DFT results

With DD-PBE0 on HSE06 geometries, we obtain for the point defect B_{Mg} in magnesium monoxide (charge 0, spin 1/2, about C3v symmetry, nucleus: Mg with 6 O at 2.05 to 2.38 Å, 3.89 Å from the atom with the most spin, mean of 3 alike) a ²⁵Mg quadrupolar coupling constant CQ of 7.87 MHz and an integrated spin magnetization in the atom's Voronoi volume of 0.005 electrons.